| Compound | Space group | Case | Theory | Remark | Result | expt. |
|---|---|---|---|---|---|---|
| K6O2ClBr | Cmmm | - | DFT (PBEsol) | - | formation energy from the elements -1.41 eV/atom | - |
| MnCo2Cu4Pt | Fmm2 | - | r2SCAN meta-GGA | - | magnetic moment per atom 1.00 Bohr magnetons per atom | - |
| Ga2AlPAs2 | Imm2 | -1% isotropic strain within the (010) plane | DFT (PBEsol) | without LO-TO splitting | highest optical phonon frequency at Γ 421 cm^-1 | - |
| In2SnF4 | I4/mmm | - | rev-vdW-DF2 | - | V/N 19.0 Å³ per atom | - |
| LaY2Co4Ga2 | C2/m | - | r2SCAN meta-GGA | - | V/N 18.7 Å³ per atom | - |
| C3S8 | P-1 | - | MACE-MPA-0+D3(BJ) (machine-learned potential) | without LO-TO splitting | highest optical phonon frequency at Γ 1392 cm^-1 | - |
| MgTaPt2 | Fm-3m | - | vdW-DF3-opt2 | - | bulk modulus B_0 192 GPa | - |
| C28H12F4N4O2S2 | P-1 | - | r²SCAN+D3(BJ) | without LO-TO splitting | highest optical phonon frequency at Γ 3209 cm^-1 | - |
| Ti2Co3Al2 | R3m | - | PBEsol+DMFT | - | largest persistent d-electron local moment in the paramagnet 0.453 μ_B; largest instantaneous d-shell magnetic moment 1.655 μ_B; effective mass enhancement 1.570 | - |
| Hf4O4TeS3 | Amm2 | - | r²SCAN+D3(BJ) | - | V/N 16.1 Å³ per atom | - |
| TiV3In2Si2 | P3m1 | - | r2SCAN meta-GGA | - | V/N 17.3 Å³ per atom | - |
| Cd2OSe | I-42d | P = 8 GPa | N12 | - | V/N 19.6 Å³ per atom | - |
| Na2CdSiSe4 | I-42m | - | DFT (PBEsol) | - | wavenumber of the lowest-lying optical phonon at the Brillouin zone centre (negative if imaginary) 39.96 cm^-1; average high-frequency dielectric constant 5.169; polarization-averaged long-wavelength refractive index 2.274 | - |
| KLiZnO2 | C2/m | - | r2SCAN meta-GGA | - | cell length a 10.77 Å; cell parameter along the b axis 3.335 Å; unit cell dimension c 8.208 Å; ρ_calc 3.735 g/cc; mean nearest-neighbor separation 2.117 Å; lattice angle β of the conventional cell 120.1 deg | - |
| Ti5Pb3 | P63/mcm | - | SevenNet-0 (machine-learned potential) | - | V/N 20.3 Å³ per atom | - |
| antiperovskite Sr3GeO | Pnma | P = 2 GPa | MN12-SX | doubtful: the k-mesh, or the interpolation on it, may be too coarse | strong-absorption onset (α = 10 μm⁻¹) 1.096 eV; R(589 nm) 34.68 %; 589 nm refractive index 3.552; extinction coefficient k at 589 nm 1.014 | - |
| SrAuO2 | C2/m | uniaxial [010] strain of -1.5%, laterally clamped | GW (G₀W₀@LDA) | - | calculated E_g^dir 3.257 eV | - |
| InBiS2 | P2/c | - | DFT (PBEsol) | - | V/N 24.6 Å³ per atom | - |
| MgCd3Se3Te | P3m1 | - | PET-OMAD-S+D3(BJ) (machine-learned potential) | - | bulk modulus B_0 50 GPa | - |
| Fe4Pd3Ni | I4/mmm | -1.6% biaxial strain in the (001) plane | EAM (force field) | - | strain energy per atom 2.418 meV/atom; mean biaxial stress (tension positive) -2.002 GPa | - |
| AlB2-type TiB2 | P6/mmm | - | DFT-LDA | - | formation energy from the elements -1.19 eV/atom | formation enthalpy = -72 kcal/mol (298 K) |
| PuGe | Pnma | +1.5% isotropic strain within the (100) plane | DFT (PBEsol) | - | largest Pu–ligand distance in the first coordination shell 3.432 Å; out-of-plane strain ε_⊥ for the (100) orientation -1.510 % | - |
| InSeI | P3m1 | - | DFT-LDA | - | electron effective mass m* 0.30 m₀ | - |
| Y2ZnMnO6 | C2/m | treated as non-magnetic | LDA+U | doubtful: it includes the strain energy of another functional's geometry | energy relative to the FM-initialized state 2849 meV per Mn atom | - |
| Ti3Co5 | Cmmm | +1% uniaxial strain along [001] | DFT (PBEsol) | - | cell length a 6.384 Å; cell parameter along the b axis 7.611 Å; unit cell dimension c 3.900 Å; ρ_calc 7.683 g/cc; mean nearest-neighbor separation 2.432 Å; min. Co–1NN distance 2.392 Å | - |
| Pt5Al | P4/mmm | - | DFT (PBEsol) | - | DOS near E_F (about ±0.2 eV) 1.129 states/eV per atom; shear modulus (VRH average) 71.24 GPa; polycrystalline Young's modulus (Hill) 195.7 GPa; single-crystal elastic constant C11 395.3 GPa; single-crystal elastic constant C12 153.8 GPa; single-crystal elastic constant C13 224.0 GPa | - |
| PdAg | Pmmn | - | HSE06 hybrid DFT | - | aggregate shear-wave velocity V_S 2.017 km/s; Debye temperature derived from elastic moduli 266.4 K | - |
| NpCuTe2 | P21/c | - | PET-OMat-S (machine-learned potential) | doubtful: it relaxed to a cell whose proportions differ from the given one's by over 8%; without LO-TO splitting | highest optical phonon frequency at Γ 156 cm^-1 | - |
| Mg4RhCu2Ag | R-3m | - | DFT (PBEsol) | - | DOS near E_F (about ±0.2 eV) 0.365 states/eV per atom | - |
| GeH4 | I-43m | - | DFT-LDA | - | electron effective mass m* 0.91 m₀ | - |
| Cr2ZrTi2CO4 | Imm2 | - | r2SCAN meta-GGA | doubtful | ρ_calc 5.896 g/cc; mean nearest-neighbor separation 2.128 Å; cell length a 2.983 Å; cell parameter along the b axis 4.310 Å; unit cell dimension c 16.08 Å; mean bond length between the O site and its 6 nearest neighbours 2.209 Å | - |
| FePt4PdSb | P4/mmm | - | r2SCAN meta-GGA | - | V/N 16.6 Å³ per atom | - |